First-principles data

According to DFT-HSE06, the (001) surface of Ni8Si2Zn [Immm, #71] (15.8 Å film) (remark: doubtful: it includes the strain energy of another functional's geometry) has a surface formation energy of 2.35 J/m². According to DFT-PBEsol, a tin substitutional on scandium in a sheet of scandium thiophosphate (ScPS4) (1 in 6) has a substitution energy of 4.37 eV. According to r²SCANh, BrCl3Sb [P1, #1] (remark: doubtful) has a calculated largest energy gap near the Fermi level of 2.323 eV. According to DFT-HSE06, MgRa2Sb2 [Ibam, #72] has a calculated largest energy gap near the Fermi level of 1.282 eV and a calculated occupied-unoccupied gap of 1.282 eV. According to DFT-PBEsol, a neutral barium-site vacancy (3-fold site) in AsBa2SbZn [P2_1/m, #11] (30-atom cell, from the pure elements) (remark: doubtful: it relaxed to a cell whose proportions differ from the given one's by over 8%) has a ΔEf of 4.47 eV. At the DFT-PBEsol level, the (0001) surface of In2Pd2Sc [P-3m1, #164] (16.4 Å film) shows a workfunction of 4.06 eV. According to r²SCANh, a neutral manganese-site vacancy in Cl6MgMn2 [C2/m, #12] (36-atom cell) (remark: not the ground state) has a calculated largest energy gap near the Fermi level of 2.204 eV, a calculated occupied-unoccupied gap of 0.936 eV, a net μ_spin per cell of 33 μ_B and a maximum local spin moment of 4.592 μ_B. At the DFT-HSE06 level, a thin film exposing the (100) face of Fe3Ir8 (about 8 Å thick ({510} on the underlying cubic axes)) shows a calculated energy band gap of 0.00 eV.